Computed values

Crystal  System  Theory  Remark  Net Rh growth per cycle (400 °C) [atoms/nm²]
thermal ALD of Rh on the Rh(211) surface from alternating pulses of [RhCl(CO)2]2 and CH3OH  doses: 10 Pa for 2 s then 100 Pa for 10 s, with 5 s purges  a mean-field microkinetic model on rev-vdW-DF2 (worse than guessing on published processes)  this model missed its lab check; every site acts as a step edge in the model; the model has no sink for the precursor's carbon, so any that stays limits growth; by-products leave only because the model's crowding weakens their binding; unlimited, CVD-like growth from an endless supply of gas, with solid C favoured  3100